DFT results

[PET-OMat-S (machine-learned potential)] LuPt₂Al₂ (P4/nmm), +2% strain along [110], no Poisson relaxation: strain energy = 4.087 meV per atom, stress along the uniaxial loading direction (positive for tension) = 3.479 GPa
[r²SCAN] Sn₂GeCdSe₄ (Pm): computed VBM–CBM gap = 0.0 eV